DFT results

Cu$_{16}$B$_{15}$AsSe$_{32}$ in I$\bar{4}$, no. 82, (100) facet / r2SCAN (remark: perhaps lowered by a distortion) / surface energy: 0.57 J/m²
Mg2HgTe3 in Cc / r2SCAN / shear modulus: 14 GPa / Young's modulus: 36 GPa
AgKPS$_{3}$ in C2/m, no. 12 / r2SCAN+rVV10 / volume: 23.6 Å³ per atom
NiZnF$_{6}$ in R$\bar{3}$, no. 148, (0001) facet, without spin polarization / r2SCAN / surface energy: 0.62 J/m²
Ru$_{6}$WSc$_{5}$ in Cmmm, no. 65 / r2SCAN / formation energy: -0.56 eV per atom
In$_{3}$CuSe$_{5}$ in P1, no. 1, temperature: 300, carriers: electrons, doping: 19 / r2SCAN's bands with HSE06's correction to the gap (with spin-orbit coupling) / theoretical band gap with spin-orbit coupling: 1.15 eV; vs experimental value: In3CuSe5 (phase not stated): band gap 1.18 eV (ordered vacancy compound)
MgBiCsSe$_{3}$ in P2$_{1}$/m, no. 11 / HSE06 / theoretical least direct gap: 2.50 eV / theoretical band gap with spin-orbit coupling: 1.64 eV
ULa$_{6}$O$_{12}$ in R$\bar{3}$, no. 148 / HSE06 with spin-orbit coupling where it matters, at 300 K / density-of-states mass of the electrons in HSE06: 21.41 mₑ
La2(CN2)3 in C2/c / r2SCAN+rVV10 / bulk modulus: 86 GPa
Zr$_{2}$BiO$_{2}$ in I4/mmm, no. 139, (001) facet / r2SCAN (remark: on (001), next to O and Zr) / barrier to splitting gaseous H2 in r2SCAN: 1.182 eV / energy of H2's fragments side by side in r2SCAN: 0.85 eV / transition-state energy for splitting H2 in r2SCAN: 1.18 eV
ordered Sn$_{0.5}$Ge$_{0.5}$O$_{2}$ in Cmmm, no. 65, Na in an interstitial position / the study of a defect (r2SCAN, against HSE06's band edges) / defect's formation energy in mid-gap, under the growth that favours it: 2.05 eV / interstitial's formation energy in mid-gap, from its element: 0.07 eV
Ta2Nb3C4P in R-3m, no spin / r2SCAN / formation energy: -0.63 eV per atom
Ga-I, without spin polarization / r2SCAN+rVV10 / formation energy: 0.00 eV per atom
Ni$_{3}$Cu$_{3}$Li$_{4}$Te$_{2}$O$_{16}$ in C2, no. 5 / r2SCAN / shear modulus: 61 GPa / Young's modulus: 158 GPa
Al$_{2}$BeSiN$_{4}$ in I$\bar{4}$2m, no. 121, (110) facet / r2SCAN (remark: from the mean of two faces 1.2 eV apart) / semilocal electron affinity: 2.60 eV / semilocal ionisation energy: 6.65 eV
CaB$_{2}$C$_{2}$ in I4/mcm, no. 140, (101) facet / r2SCAN+rVV10 / surface energy: 1.69 J/m²
AuAg$_{2}$Ca in I4/mmm, no. 139 / r2SCAN / shear modulus: 19 GPa / Young's modulus: 52 GPa
MgAs$_{2}$ in I4$_{1}$22, no. 98 / r2SCAN+rVV10 / bulk modulus: 44 GPa
BaAuO2 in C2/m / HSE06 with spin-orbit coupling where it matters, over all directions / electron effective mass: 1.11 electron masses
Heusler Au2ZrIn in Fm-3m, (211) surface / PBEsol / surface energy: 1.31 J/m²
ordered Ga$_{0.875}$Al$_{0.125}$P in F$\bar{4}$3m, no. 216 / r2SCAN+rVV10 / volume: 20.1 Å³ per atom
CuBaAs$_{2}$ in Cmcm, no. 63 / r2SCAN+rVV10 / magnetic moment: 0.00 μB per atom
TiGe in P2$_{1}$3, no. 198, without spin polarization / r2SCAN / density: 6.15 g/cm³ / cohesive energy: 4.75 eV/atom / states at Fermi level: 0.914 per eV per atom; vs experimental value: TiGe (orthorhombic, Pmm2): density 5.86 g/cm³
Ba4(CN2)N2 in Pnma, interstitial H / r2SCAN / volume that one added H atom takes up: 24.1 Å³ / change of the cell's net moment with one H atom added: 0.00 μB
In$_{7}$Ir$_{2}$Y in I4/mmm, no. 139 / r2SCAN+rVV10 / shear modulus: 41 GPa / Young's modulus: 106 GPa
Pb2SeS in R-3m / r2SCAN+rVV10 / magnetic moment: 0.00 μB per atom
Na$_{3}$BN$_{2}$ in P2$_{1}$/c, no. 14 / r2SCAN / density: 2.21 g/cm³ / energy above competing phases: -167 meV/atom / cohesive energy: 3.82 eV/atom; vs experimental value: density 2.15 g/cm³ (monoclinic, X-ray density from lattice parameters)
Ga$_{5}$Sc$_{3}$O$_{12}$ in P$\bar{1}$, no. 2 / r2SCAN / formation energy: -2.74 eV per atom
Ga$_{2}$Ca$_{3}$P$_{4}$ in C2/c, no. 15, H in an interstitial position / r2SCAN+rVV10, against HSE06's band edges / defect's deepest level, from the nearer band edge: 0.46 eV / defect's donor level, below the conduction-band bottom: 1.21 eV / defect's acceptor level, above the valence-band top: 0.46 eV / formation energy of interstitial H⁺ at the valence-band top: 0.88 eV
epsilon-FeSi, without spin polarization / r2SCAN / volume: 10.7 Å³ per atom
Al$_{3}$Sc$_{2}$Gd$_{3}$O$_{12}$ in Ia$\bar{3}$d, no. 230 / r2SCAN (on a learned potential's structures, which DFT didn't relax again where its forces were small, with any size correction from that potential's own relaxations) / migration barrier for interstitial H along the easiest path: 0.577 eV
GaSc$_{3}$O$_{6}$ in Ia$\bar{3}$, no. 206 / G₀W₀@r2SCAN / theoretical band gap by G0W0: 4.97 eV